Formula & Symmetry & Case & Functional & Remark & Result \\
\hline
AlSb & F-43m & interstitial Li at the intrinsic stacking fault on (111), charge +1 & r²SCAN (VASP) & not checked against measurements; uncertain by about 0.005 eV from the potential step across the fault & minimum segregation energy over sites in the planar fault, for the side of the polar fault on which the defect has the lower energy, negative if bound to the fault -0.012 eV \\
Ti & P6_3/mmc & V solute atom at an Ti lattice site near the I2 SF on (0001) & RPBE on r²SCAN geometries & not checked against measurements; this method finds another magnetic state & E_seg at the site nearest the fault plane, negative for binding -0.096 eV \\